Computed values

crystal & space group & system & method & remark & highest phonon wavenumber at q = 0 (without LO–TO splitting) [cm-1] \\
\hline
SrCaGe$_2$Se$_4$ & No. 10 & - & PBEsol & without LO-TO splitting & 206 \\
TaRhNiMn & I-4m2 & - & r2SCAN & not the ground state; without LO-TO splitting & 240 \\
SrLi2SiTe4 & I-42m & +1.6% biaxial strain in the (001) plane & r2SCAN & without LO-TO splitting & 351 \\
carbon diselenide (CSe$_2$) & No. 205 & - & HSE06+D3 & without LO-TO splitting & 1330 \\
NiAg$_3$ & No. 221 & - & HSE06 & without LO-TO splitting & 185 \\
Cs$_2$MgI$_2$Cl$_2$ & No. 139 & -0.75% uniaxial strain parallel to [100] & r2SCAN & without LO-TO splitting & 218 \\
GeBiTe$_3$ & No. 148 & - & PET-OMat-S+D3(BJ) (machine-learned potential) & without LO-TO splitting & 276 \\
zinc metatitanate (ZnTiO$_3$) & No. 36 & - & PBEsol & without LO-TO splitting & 760 \\
InGa5BAs7 & R3m & +3% uniaxial strain along [0001] & r2SCAN & without LO-TO splitting & 597 \\
inverse Heusler Fe$_2$NiSi & - & - & PET-OMat-S (machine-learned potential) & without LO-TO splitting & 299 \\
Cs$_2$Al$_2$P$_2$S & No. 12 & +2% equibiaxial strain in (001) & r2SCAN & without LO-TO splitting & 419 \\
LaRu$_2$Ga$_2$ & No. 139 & - & PBEsol & without LO-TO splitting & 266 \\
TiV3 & P4/mmm & - & PBEsol & without LO-TO splitting & 263 \\
Al3RhGa2 & Immm & - & HSE06 & without LO-TO splitting & 319 \\
EuMnCoP$_2$ & No. 119 & - & PET-OMat-S (machine-learned potential) & without LO-TO splitting & 415 \\
MgYAlGe2 & P3m1 & - & r2SCAN & without LO-TO splitting & 302 \\
Ca$_2$AuO$_2$Br & No. 166 & -4.5% equibiaxial strain in (0001) & r2SCAN & without LO-TO splitting & 613 \\
rhombohedral lanthanum gallate & No. 167 & +1.2% uniaxial strain parallel to [1$\bar{1}$00] & PBEsol & without LO-TO splitting & 692 \\
SnCuGe & No. 216 & - & PET-OMAD-S (machine-learned potential) & without LO-TO splitting & 152 \\
Rb$_2$NaCdF$_6$ & No. 225 & - & HSE06 & without LO-TO splitting & 426 \\
AuSbF$_6$ & No. 148 & - & HSE06 & without LO-TO splitting & 628 \\
LiRuF6 & P312 & +3% biaxial strain in the (11-20) plane & HSE06 & without LO-TO splitting & 669 \\
CsCa$_2$TaO$_5$ & No. 71 & - & r2SCAN & without LO-TO splitting & 726 \\
B2CSe & I-42d & - & r2SCAN & without LO-TO splitting & 966 \\